DFT results

[LAK on r2SCAN geometries] In₂O₃ in the amorphous phase, In atom (bonded to 6 O at 2.08 to 2.54 Å), pristine structure from quench run 1 (remark: such values missed their lab check, which had only other elements; a learned potential made the glass; the sign means little, as η is near 1): ¹¹⁵In quadrupolar coupling constant C_Q = 139 MHz
[r2SCAN with semicore states] In-Ga-O in the amorphous phase (In:Ga at. ratio 1:1), In atom (bonded to 5 O at 2.10 to 2.15 Å), pristine structure from quench run 2 (remark: such values missed their lab check, which had only other elements; a learned potential made the glass): ¹¹⁵In quadrupolar coupling constant C_Q = -164 MHz
[LAK on r2SCAN geometries] In-Zn-O in the amorphous phase (In:Zn at. ratio 1:1), In atom (with a share of the trapped electrons; neighbours O at 2.22, 2.33 and 2.38 Å; nearest metal Zn at 3.20 Å; 1.74 Å from the defect) at an O vacancy (charge 0; the missing O was bonded to 2 In and 1 Zn; nearest metals In at 1.7 Å, Zn at 2.0 Å, In at 2.2 Å, In at 3.1 Å and Zn at 3.8 Å) (remark: such values missed their lab check, which had only other elements; a learned potential made the glass): ¹¹⁵In quadrupolar coupling constant C_Q = -257 MHz, electric field gradient asymmetry parameter = 0.58
[DFT (r2SCAN)] amorphous InGaZnO4, In atom (bonded to 6 O; 2.68 Å from the defect) at interstitial H (charge -1; as a hydroxyl; nearest metals Ga at 2.5 Å, Ga at 2.7 Å, In at 2.7 Å, Zn at 2.7 Å and Ga at 2.8 Å) (remark: such values missed their lab check, which had only other elements; a learned potential made the glass; it may ionize in a larger cell; metals trap two of the electrons, and in HSE06 such forms are almost never as stable as charge +1; includes a lasting rearrangement of the glass): ¹¹⁵In quadrupolar coupling constant C_Q = 140 MHz, electric field gradient asymmetry parameter = 0.83
[LAK on r2SCAN geometries] amorphous In-Ga-Zn-O (In:Ga:Zn = 5:1:3), In atom (bonded to 5 O at 2.08 to 2.24 Å), pristine structure from quench run 3 (remark: such values missed their lab check, which had only other elements; a learned potential made the glass): ¹¹⁵In quadrupolar coupling constant C_Q = -196 MHz
[HSE06 on r2SCAN geometries] amorphous In-Ga-Zn-O (In:Ga:Zn = 4:2:3), In atom (with a share of the trapped electrons; neighbours O at 2.12, 2.13, 2.13 and 2.14 Å; nearest metal In at 2.89 Å; 2.88 Å from the defect) at interstitial H (charge -1; as a hydroxyl; nearest metals Zn at 2.4 Å, Zn at 2.4 Å, Ga at 2.5 Å, Zn at 2.6 Å and Ga at 2.8 Å) (remark: such values missed their lab check, which had only other elements; a learned potential made the glass; it may ionize in a larger cell; metals trap two of the electrons, and in HSE06 such forms are almost never as stable as charge +1): ¹¹⁵In quadrupolar coupling constant C_Q = 234 MHz, electric field gradient asymmetry parameter = 0.53
[DFT (r2SCAN)] amorphous In-Ga-Zn oxide (In:Ga:Zn = 10:1:1), In atom (neighbours O at 2.11, 2.16, 2.17, 2.17 and 2.23 Å; H at 2.00 Å; nearest metal In at 3.19 Å; 2.0 Å from the defect) at an O vacancy holding two H (charge 0; as two H on metals; the missing O was bonded to 4 In; nearest metals In at 2.1 Å, In at 2.2 Å, In at 2.3 Å, In at 2.3 Å and In at 3.4 Å) (remark: such values missed their lab check, which had only other elements; a learned potential made the glass): ¹¹⁵In quadrupolar coupling constant C_Q = 77 MHz, electric field gradient asymmetry parameter = 0.60
[DFT (r2SCAN)] amorphous In-Ga-Zn-O (In:Ga:Zn = 2:1:3), In atom (bonded to 5 O; 2.89 Å from the defect) at interstitial H (charge +1; as a hydroxyl; nearest metals Zn at 2.3 Å, Zn at 2.4 Å, Ga at 2.5 Å, In at 2.9 Å and In at 2.9 Å) (remark: such values missed their lab check, which had only other elements; a learned potential made the glass): ¹¹⁵In quadrupolar coupling constant C_Q = 174 MHz, electric field gradient asymmetry parameter = 0.84
[DFT (r2SCAN)] amorphous In-Ga-Zn-O (In:Ga:Zn = 4:1:1), In atom (bonded to 4 O; to 6 O without the defect; 2.55 Å from the defect) at an O vacancy holding one H (charge -1; as H on metal; the missing O was bonded to 3 In and 1 Ga; nearest metals In at 1.6 Å, In at 1.7 Å, In at 2.5 Å, In at 3.3 Å and In at 3.4 Å) (remark: such values missed their lab check, which had only other elements; a learned potential made the glass; it may ionize in a larger cell; metals trap two of the electrons, and in HSE06 such forms are almost never as stable as charge +1): ¹¹⁵In quadrupolar coupling constant C_Q = 224 MHz, electric field gradient asymmetry parameter = 0.69
[DFT (r2SCAN)] amorphous In-Ga-Zn oxide (In:Ga:Zn = 2:1:1), In atom (neighbours O at 2.08, 2.15, 2.20, 2.24 and 2.26 Å; H at 1.84 Å; nearest metal Zn at 2.94 Å; 1.84 Å from the defect) at interstitial H (charge -1; as H on metal; nearest metals In at 1.8 Å, Zn at 1.9 Å, Zn at 1.9 Å, Zn at 2.3 Å and Ga at 3.2 Å) (remark: such values missed their lab check, which had only other elements; a learned potential made the glass; usually not the lowest form at this charge): ¹¹⁵In quadrupolar coupling constant C_Q = 216 MHz, electric field gradient asymmetry parameter = 0.25
[LAK on r2SCAN geometries] amorphous In-Ga-Zn-O (In:Ga:Zn = 1:1:2), In atom (bonded to 6 O; to 5 O without the defect; 2.53 Å from the defect) at interstitial H (charge -1; as a hydroxyl; nearest metals Zn at 2.3 Å, Zn at 2.4 Å, In at 2.5 Å, Ga at 2.6 Å and Ga at 2.8 Å) (remark: such values missed their lab check, which had only other elements; a learned potential made the glass; it may ionize in a larger cell; metals trap two of the electrons, and in HSE06 such forms are almost never as stable as charge +1): ¹¹⁵In quadrupolar coupling constant C_Q = -222 MHz
[DFT (r2SCAN)] amorphous In-Ga-Zn-O (In:Ga:Zn = 2:1:2), In atom (bonded to 5 O; 3.46 Å from the defect) at interstitial H (charge +1; as a hydroxyl; nearest metals Zn at 2.4 Å, Zn at 2.5 Å, In at 2.8 Å, Ga at 3.0 Å and In at 3.1 Å) (remark: such values missed their lab check, which had only other elements; a learned potential made the glass): ¹¹⁵In quadrupolar coupling constant C_Q = 155 MHz, electric field gradient asymmetry parameter = 0.58